Calculated properties

DyCu(TeO3)2Cl (space group P21/c) by r2SCAN shifted to the HSE06 gap -> n (λ = 589 nm, E at 3° to c) 1.86, refractive index n_b at 589 nm 1.96, n(589 nm) nearly ⊥ bc 2.04
Ac2CuGaO6 (actinium copper gallium oxide) (space group P4/mmm) by r2SCAN shifted to the HSE06 gap -> n_⊥c (λ = 589 nm) 4.20, n_c(589 nm) 2.69
Sb(TeO3)Cl (space group Pnma) by r2SCAN+rVV10 shifted to the HSE06 gap -> refractive index n_a at 589 nm 2.10, refractive index n_b at 589 nm 2.23, n_c(589 nm) 2.18
KCdGeBr5 (space group C2/c) by r2SCAN+rVV10 shifted to the HSE06 gap -> refractive index n_b at 589 nm 2.08, n(589 nm) nearly ⊥ bc 2.09, n (λ = 589 nm, E at 3° to c) 2.26